Relaxed structures from a DFT study of B on Ga's site at the perfect screw dislocation in GaAs (F-43m)

They can include metastable forms and reference structures, such as a clean host or a free molecule. Learned potentials proposed many of the starting structures, and made any amorphous part.

The defect in the dipole's cell (As288BGa287, charge +1), relaxed in r2SCAN:
576
Lattice="21.2493 -19.6576 2.0034 20.655 19.6576 -2.0062 0 0 16.0337" pbc="T T T"
Ga 30.104 10.224 -0.969
As 27.775 9.45 -0.751
Ga 13.838 6.89 -0.677
As 13.841 9.344 -0.747
Ga 16.155 10.177 -0.597
Ga 23.128 10.249 -0.566
As 16.152 12.633 -0.561
Ga 25.431 13.552 -0.592
As 18.511 6.123 -0.506
As 25.479 6.126 -0.54
Ga 20.822 6.961 -0.486
As 20.811 9.417 -0.53
As 23.117 12.709 -0.506
Ga 18.462 13.473 -0.473
Ga 25.504 3.649 -0.371
Ga 18.542 3.671 -0.36
As 18.437 15.928 -0.323
Ga 20.737 16.779 -0.295
Ga 23.306 0.445 -0.044
Ga 40.724 0.398 0.028
As 20.659 19.23 -0.028
Ga 5.789 0.481 0.111
As 27.648 -0.295 0.166
Ga 29.952 0.56 0.32
As 25.701 -3.658 0.375
Ga 14.125 -2.955 0.383
As 5.688 2.922 0.385
Ga 35.976 3.61 0.434
Ga 27.988 -2.753 0.495
As 33.666 2.739 0.61
Ga 8.003 3.698 0.62
As 11.855 -3.884 0.694
As 8.008 6.165 0.733
As 30.396 -6.93 0.835
Ga 11.811 -6.301 0.774
Ga 31.264 6.92 0.91
As 10.332 9.408 0.98
As 31.28 9.387 0.984
As 9.46 -6.976 1.121
Ga 10.327 6.946 1.061
Ga 32.707 -6.141 1.199
As 28.914 6.186 1.221
Ga 12.664 10.177 1.209
As 32.688 -3.657 1.296
As 12.727 2.786 1.33
Ga 28.905 3.744 1.306
Ga 26.617 10.271 1.294
As 15.017 6.092 1.373
Ga 24.31 6.978 1.45
As 17.324 9.378 1.425
As 24.3 9.437 1.421
As 26.617 12.734 1.364
Ga 14.979 13.451 1.429
Ga 7.042 -2.77 1.527
Ga 15.031 3.633 1.52
As 21.993 6.153 1.525
Ga 17.331 6.922 1.475
Ga 19.637 10.214 1.475
As 19.625 12.67 1.526
Ga 21.936 13.507 1.522
As 4.74 -3.644 1.585
Ga 35.023 -2.923 1.586
As 26.647 2.635 1.619
As 10.716 -0.568 1.661
As 19.714 2.85 1.679
Ga 22.016 3.698 1.666
As 21.899 15.962 1.682
As 34.866 -0.479 1.912
Ga 12.95 0.37 1.918
B 26.606 0.449 1.86
As 17.518 -0.451 2.022
As 24.617 -0.281 1.962
Ga 2.281 0.436 2.004
Ga 19.814 0.402 1.968
Ga 37.199 0.373 2.01
As 6.958 -0.334 2.096
As 20.005 -16.809 2.296
Ga 22.308 -15.955 2.309
As 22.241 -3.642 2.279
Ga 17.575 -2.904 2.273
Ga 24.549 -2.761 2.304
As 22.284 -13.499 2.446
As 19.942 -6.967 2.441
Ga 22.255 -6.11 2.442
As 15.273 -3.752 2.403
As 37.163 2.814 2.391
Ga 4.533 3.73 2.407
Ga 17.626 -12.739 2.494
Ga 24.595 -12.661 2.518
As 17.626 -10.277 2.545
As 24.593 -10.201 2.547
Ga 19.941 -9.431 2.493
Ga 15.278 -6.209 2.54
As 15.31 -13.582 2.595
As 26.91 -6.901 2.601
As 29.264 -3.613 2.597
Ga 10.613 -2.915 2.613
Ga 26.906 -9.357 2.679
As 9.175 3.014 2.722
Ga 32.474 3.644 2.747
Ga 12.956 -9.49 2.762
As 12.967 -7.036 2.774
Ga 29.237 -6.086 2.787
As 32.475 6.104 2.841
Ga 29.986 0.616 2.899
Ga 30.109 10.238 3.038
Ga 9.077 0.608 3.067
As 11.521 6.113 3.134
As 33.917 -7.029 3.197
Ga 8.29 -6.105 3.188
Ga 11.523 3.644 3.229
As 30.132 3.01 3.263
Ga 13.839 6.919 3.335
Ga 27.781 6.989 3.272
As 13.83 9.381 3.265
As 27.783 9.448 3.267
As 8.316 -3.632 3.362
Ga 31.557 -2.902 3.363
As 25.483 6.128 3.427
Ga 16.15 10.19 3.411
Ga 23.125 10.241 3.44
As 16.142 12.647 3.448
Ga 25.428 13.543 3.407
As 18.504 6.112 3.502
Ga 20.816 6.953 3.518
As 20.809 9.41 3.477
As 23.115 12.699 3.499
Ga 18.454 13.482 3.537
As 36.215 -3.752 3.57
Ga 3.544 -2.837 3.648
As 27.743 -0.222 3.624
As 16.22 2.811 3.583
Ga 18.531 3.657 3.647
Ga 25.503 3.659 3.553
Ga 38.517 -2.906 3.697
As 23.182 2.889 3.691
As 18.423 15.938 3.688
Ga 20.725 16.787 3.718
As 38.447 -0.454 3.949
Ga 23.321 0.445 3.921
As 3.386 -0.397 3.992
As 21.024 -0.415 3.968
Ga 16.275 0.372 3.966
Ga 40.742 0.4 4.002
As 20.632 19.237 3.996
As 13.945 -0.48 4.068
Ga 5.653 0.438 4.075
Ga 33.857 0.369 4.06
As 23.48 -16.772 4.289
Ga 18.821 -16 4.33
As 18.752 -3.719 4.288
Ga 21.052 -2.863 4.253
As 31.609 -0.562 4.325
Ga 18.769 -6.174 4.438
As 25.675 -3.63 4.375
Ga 14.081 -2.926 4.389
Ga 27.932 -2.692 4.351
As 5.709 2.908 4.395
As 18.8 -13.542 4.477
As 25.761 -13.472 4.528
Ga 21.112 -12.697 4.458
As 21.107 -10.237 4.499
Ga 23.42 -9.394 4.533
As 16.459 -7.017 4.528
As 23.415 -6.932 4.472
Ga 35.978 3.631 4.459
Ga 14.144 -12.76 4.644
Ga 16.459 -9.473 4.565
Ga 25.729 -6.094 4.56
As 33.672 2.785 4.649
Ga 28.074 -12.651 4.699
As 14.147 -10.309 4.715
As 28.075 -10.198 4.704
As 11.747 -3.664 4.679
Ga 7.997 3.835 4.68
As 30.409 -6.961 4.849
Ga 11.759 -6.151 4.774
As 7.987 6.257 4.756
Ga 30.4 -9.417 4.935
Ga 31.283 6.941 4.911
As 10.336 9.419 4.992
As 31.289 9.401 4.987
As 9.451 -6.953 5.135
Ga 10.332 6.96 5.07
Ga 32.761 -6.293 5.196
As 28.964 6.162 5.242
As 32.798 -3.877 5.28
Ga 12.663 10.186 5.252
Ga 26.606 10.278 5.295
As 12.72 2.738 5.368
Ga 28.961 3.698 5.359
As 15.011 6.075 5.377
Ga 24.311 6.957 5.443
As 17.322 9.375 5.428
As 24.3 9.422 5.421
As 26.602 12.732 5.373
Ga 7.061 -2.813 5.5
Ga 15.028 3.609 5.535
As 21.99 6.152 5.529
Ga 17.327 6.915 5.483
Ga 19.637 10.214 5.48
As 19.629 12.672 5.529
Ga 14.978 13.447 5.452
Ga 21.943 13.512 5.526
As 4.747 -3.659 5.585
Ga 35.068 -2.955 5.592
As 26.646 2.925 5.602
Ga 9.041 0.556 5.675
As 19.713 2.851 5.683
Ga 22.012 3.701 5.672
As 21.911 15.97 5.682
Ga 26.733 0.485 5.785
As 35.119 -0.504 5.93
Ga 19.819 0.402 5.925
As 17.527 -0.456 5.96
As 6.833 -0.39 6.026
As 24.44 -0.376 5.979
Ga 2.273 0.436 6.05
Ga 37.365 0.375 6.016
Ga 12.855 0.331 6.131
As 20.005 -16.809 6.298
Ga 22.307 -15.96 6.311
As 22.212 -3.678 6.298
Ga 17.57 -2.905 6.264
Ga 24.512 -2.818 6.338
As 15.27 -3.756 6.382
As 37.192 2.81 6.392
Ga 4.529 3.73 6.389
As 22.286 -13.503 6.452
Ga 17.628 -12.735 6.506
Ga 24.597 -12.66 6.526
Ga 19.937 -9.437 6.505
As 19.931 -6.979 6.454
Ga 15.281 -6.212 6.534
Ga 22.241 -6.135 6.456
As 29.206 -3.613 6.541
As 15.314 -13.569 6.615
As 17.624 -10.276 6.558
As 24.59 -10.203 6.553
As 26.902 -6.919 6.602
Ga 12.962 -9.481 6.735
Ga 26.908 -9.379 6.679
As 12.963 -7.026 6.721
As 9.17 2.872 6.654
Ga 29.214 -6.078 6.765
Ga 10.611 -3.015 6.825
Ga 32.433 3.646 6.789
As 31.64 -0.589 6.921
As 32.461 6.108 6.856
Ga 30.109 10.233 7.047
As 10.7 -0.589 7.083
As 11.505 6.107 7.139
Ga 8.269 -6.112 7.207
Ga 31.544 -3.015 7.161
Ga 11.479 3.643 7.206
As 33.91 -7.019 7.268
As 30.125 2.872 7.343
Ga 13.838 6.891 7.341
Ga 27.776 7.019 7.254
As 13.841 9.345 7.271
As 27.778 9.465 7.262
As 8.273 -3.653 7.401
Ga 16.155 10.178 7.42
Ga 23.131 10.245 7.442
Ga 25.432 13.552 7.422
As 18.514 6.122 7.51
As 25.47 6.176 7.456
Ga 20.825 6.962 7.527
As 20.813 9.417 7.485
As 16.151 12.634 7.457
As 23.118 12.706 7.506
Ga 18.461 13.473 7.544
As 36.211 -3.758 7.607
Ga 3.56 -2.829 7.649
As 16.244 2.817 7.598
Ga 25.485 3.724 7.614
Ga 38.51 -2.909 7.721
As 23.179 2.89 7.696
Ga 18.542 3.669 7.655
As 18.436 15.928 7.694
Ga 20.737 16.779 7.723
As 27.78 -0.38 7.924
Ga 33.798 0.329 7.863
Ga 23.235 0.44 7.94
As 38.44 -0.461 8.02
As 3.484 -0.383 8.005
As 20.942 -0.418 7.986
Ga 16.443 0.38 7.962
Ga 40.724 0.398 8.043
As 20.656 19.229 7.99
As 14.198 -0.501 8.051
Ga 5.788 0.482 8.128
As 23.472 -16.769 8.301
Ga 18.835 -15.991 8.339
As 18.726 -3.718 8.296
Ga 21.027 -2.868 8.263
Ga 29.983 0.557 8.323
Ga 18.754 -6.175 8.447
As 25.703 -3.651 8.394
Ga 14.127 -2.952 8.397
As 5.687 2.924 8.402
As 18.808 -13.538 8.484
As 25.763 -13.47 8.539
Ga 21.117 -12.697 8.465
As 21.108 -10.241 8.507
Ga 23.421 -9.401 8.543
As 16.442 -7.013 8.539
As 23.412 -6.945 8.482
Ga 28.016 -2.8 8.466
Ga 35.978 3.608 8.451
Ga 16.448 -9.471 8.576
Ga 25.725 -6.106 8.568
As 33.671 2.735 8.624
Ga 8.003 3.699 8.637
Ga 14.132 -12.746 8.657
Ga 28.07 -12.627 8.742
As 14.126 -10.283 8.724
As 28.075 -10.176 8.728
As 11.857 -3.88 8.709
As 8.007 6.167 8.749
As 30.396 -6.929 8.844
Ga 11.814 -6.296 8.79
Ga 30.405 -9.396 8.943
Ga 31.289 6.957 8.926
As 10.328 9.416 9
As 31.293 9.414 9.002
As 9.462 -6.969 9.136
Ga 10.325 6.951 9.08
Ga 32.707 -6.142 9.215
As 28.943 6.256 9.238
Ga 12.663 10.178 9.227
As 32.69 -3.658 9.308
As 12.729 2.786 9.347
Ga 28.955 3.836 9.316
Ga 26.619 10.277 9.31
As 15.019 6.091 9.39
As 17.325 9.377 9.441
As 24.3 9.449 9.438
As 26.618 12.739 9.38
Ga 14.976 13.45 9.447
Ga 7.042 -2.77 9.543
Ga 15.033 3.632 9.537
As 21.993 6.155 9.541
Ga 17.334 6.92 9.492
Ga 24.305 6.994 9.468
Ga 19.639 10.214 9.491
As 19.626 12.67 9.543
Ga 21.939 13.502 9.538
As 4.741 -3.644 9.601
Ga 35.024 -2.926 9.601
As 26.668 2.907 9.605
As 10.721 -0.566 9.678
As 19.713 2.851 9.697
Ga 22.015 3.699 9.684
As 21.9 15.959 9.698
As 34.882 -0.482 9.928
Ga 12.957 0.371 9.934
Ga 26.612 0.44 9.909
As 17.51 -0.452 10.038
As 24.347 -0.396 9.993
Ga 2.279 0.436 10.022
Ga 19.801 0.404 9.985
Ga 37.209 0.373 10.026
As 6.96 -0.333 10.111
As 20.005 -16.809 10.312
Ga 22.308 -15.955 10.325
As 22.199 -3.691 10.299
Ga 17.573 -2.904 10.29
Ga 24.499 -2.838 10.334
As 15.273 -3.749 10.42
As 37.166 2.814 10.408
Ga 4.533 3.731 10.424
As 22.283 -13.499 10.463
Ga 17.624 -12.745 10.511
Ga 24.594 -12.661 10.535
Ga 19.933 -9.445 10.51
As 19.923 -6.987 10.458
Ga 22.232 -6.145 10.46
As 15.309 -13.585 10.612
As 17.62 -10.285 10.562
As 24.592 -10.201 10.563
As 26.91 -6.899 10.617
Ga 15.282 -6.204 10.557
As 29.26 -3.614 10.617
Ga 10.616 -2.913 10.63
Ga 26.904 -9.356 10.694
As 9.176 3.015 10.738
Ga 12.968 -9.476 10.779
As 12.971 -7.026 10.791
Ga 29.238 -6.084 10.796
Ga 32.476 3.637 10.762
Ga 30.014 0.608 10.93
As 32.477 6.102 10.857
Ga 9.079 0.609 11.083
Ga 30.113 10.248 11.058
As 33.914 -7.028 11.215
Ga 8.292 -6.1 11.205
Ga 11.524 3.645 11.246
As 11.521 6.114 11.15
As 30.128 3.011 11.274
Ga 27.783 7.008 11.297
As 13.83 9.381 11.282
As 27.785 9.464 11.289
As 8.317 -3.629 11.378
Ga 31.556 -2.909 11.373
Ga 13.84 6.919 11.351
Ga 16.151 10.189 11.428
Ga 25.429 13.543 11.426
As 18.507 6.111 11.52
As 25.47 6.182 11.468
Ga 20.818 6.955 11.537
As 20.809 9.41 11.495
Ga 23.127 10.239 11.464
As 16.142 12.646 11.465
As 23.117 12.698 11.519
As 36.213 -3.752 11.589
As 16.222 2.811 11.602
Ga 25.49 3.729 11.592
Ga 18.454 13.481 11.554
Ga 38.515 -2.907 11.716
Ga 3.545 -2.839 11.665
As 23.187 2.888 11.706
Ga 18.533 3.655 11.668
As 18.422 15.937 11.706
Ga 20.726 16.785 11.735
As 27.901 -0.322 11.93
As 38.444 -0.455 11.972
As 3.386 -0.398 12.009
As 20.968 -0.423 12.012
Ga 16.281 0.372 11.99
Ga 23.243 0.439 11.98
Ga 40.74 0.399 12.022
As 20.632 19.236 12.015
As 13.95 -0.479 12.088
Ga 5.654 0.438 12.091
Ga 33.887 0.367 12.079
As 23.479 -16.772 12.307
Ga 18.823 -16.001 12.347
As 18.741 -3.725 12.308
Ga 21.04 -2.873 12.277
As 31.651 -0.567 12.331
As 25.692 -3.636 12.398
Ga 14.083 -2.925 12.408
As 5.709 2.908 12.412
As 18.8 -13.544 12.495
As 25.761 -13.471 12.546
Ga 21.112 -12.699 12.476
As 21.105 -10.241 12.517
As 16.454 -7.02 12.546
As 23.41 -6.94 12.488
Ga 18.762 -6.18 12.457
Ga 27.991 -2.757 12.459
Ga 35.981 3.632 12.476
Ga 16.457 -9.476 12.584
Ga 23.419 -9.399 12.551
Ga 25.723 -6.095 12.576
Ga 14.145 -12.763 12.662
Ga 28.074 -12.649 12.716
As 14.146 -10.31 12.732
As 28.074 -10.195 12.721
As 11.749 -3.661 12.697
As 33.677 2.782 12.664
Ga 7.997 3.835 12.697
Ga 11.762 -6.147 12.792
As 7.986 6.258 12.773
As 30.399 -6.942 12.875
Ga 31.281 6.936 12.926
Ga 30.395 -9.403 12.955
As 10.335 9.422 13.008
As 31.289 9.397 13.004
Ga 10.331 6.962 13.085
As 9.453 -6.946 13.154
Ga 32.757 -6.292 13.216
As 32.794 -3.877 13.296
As 28.96 6.158 13.259
Ga 12.663 10.187 13.268
Ga 26.605 10.279 13.32
As 12.721 2.736 13.384
Ga 28.955 3.693 13.373
As 15.012 6.074 13.394
As 17.323 9.374 13.445
As 26.601 12.733 13.394
Ga 7.062 -2.813 13.518
Ga 17.327 6.915 13.499
Ga 24.308 6.961 13.494
As 24.298 9.426 13.455
Ga 19.638 10.213 13.498
As 19.629 12.671 13.546
Ga 14.978 13.446 13.469
Ga 21.943 13.512 13.544
As 4.747 -3.66 13.602
Ga 35.064 -2.956 13.612
As 26.642 2.916 13.615
Ga 15.029 3.609 13.553
As 21.988 6.154 13.551
Ga 9.042 0.556 13.69
As 19.717 2.85 13.705
Ga 22.017 3.703 13.688
As 21.912 15.97 13.699
Ga 26.736 0.484 13.948
As 17.526 -0.457 13.996
As 35.116 -0.507 13.965
As 6.834 -0.391 14.042
As 24.44 -0.382 13.996
Ga 19.816 0.401 13.979
Ga 37.362 0.374 14.043
Ga 2.274 0.435 14.067
Ga 12.855 0.33 14.15
As 20.005 -16.81 14.316
Ga 22.307 -15.961 14.329
As 22.211 -3.68 14.316
Ga 17.569 -2.906 14.288
As 15.269 -3.758 14.402
Ga 24.514 -2.825 14.35
As 37.191 2.81 14.41
Ga 4.529 3.729 14.406
As 22.286 -13.504 14.47
Ga 17.628 -12.735 14.523
Ga 24.597 -12.661 14.544
Ga 19.936 -9.438 14.522
As 19.929 -6.98 14.472
Ga 22.239 -6.136 14.471
As 15.314 -13.569 14.633
As 17.624 -10.277 14.576
As 24.589 -10.204 14.572
As 26.897 -6.921 14.62
Ga 15.28 -6.213 14.553
As 29.2 -3.599 14.62
Ga 26.907 -9.38 14.697
As 12.962 -7.027 14.739
As 9.17 2.871 14.67
Ga 12.961 -9.483 14.753
Ga 29.204 -6.071 14.805
Ga 10.612 -3.016 14.843
Ga 32.427 3.638 14.803
As 31.603 -0.586 14.93
As 32.455 6.1 14.871
As 10.7 -0.589 15.1
Ga 8.269 -6.112 15.228
Ga 31.553 -3.011 15.182
Ga 11.479 3.642 15.221
As 11.506 6.106 15.153
As 33.909 -7.018 15.285
Ga 27.77 7 15.277
As 8.273 -3.653 15.42
As 30.116 2.857 15.352
As 36.209 -3.758 15.625
As 16.244 2.817 15.616
Ga 38.508 -2.91 15.739
Ga 3.561 -2.83 15.666
As 23.179 2.885 15.712
Ga 33.769 0.333 15.885
As 38.44 -0.462 16.042
As 3.485 -0.384 16.022
As 20.994 -0.41 16.027
Ga 16.437 0.38 15.989
As 14.194 -0.503 16.073
As 23.472 -16.77 16.319
As 18.735 -3.714 16.315
Ga 21.037 -2.859 16.285
Ga 18.834 -15.991 16.357
As 18.808 -13.538 16.502
Ga 21.117 -12.696 16.482
As 21.109 -10.24 16.524
As 23.411 -6.943 16.498
Ga 18.758 -6.171 16.467
As 25.764 -13.471 16.557
Ga 16.447 -9.471 16.594
Ga 23.419 -9.4 16.562
As 16.445 -7.012 16.557
Ga 25.723 -6.11 16.586
Ga 14.127 -12.75 16.675
As 14.125 -10.286 16.741
As 28.075 -10.178 16.746
Ga 28.071 -12.629 16.76
Ga 30.405 -9.399 16.962
